a search for surface states (r²SCAN+rVV10) predicts that HgZn3S4 [P-43m] has a computed band gap narrowing due to unoccupied surface states of 0.00 eV, a computed band gap narrowing due to occupied surface states of 0.11 eV and a computed part of the energy gap Eg taken up by surface states of 0.11 eV.